Compound & Space group & Functional & Electron effective mass [electron masses] \\
\hline
NiCr2SnO6 & R3 & r2SCAN & 2.01 \\
Pb4Al6O12Te & I-43m & mBJ & 1.13 \\
Na2Li2HfS2O2 & C2/m & WC & 0.56 \\
S & C2/c & rev-vdW-DF2 & 0.67 \\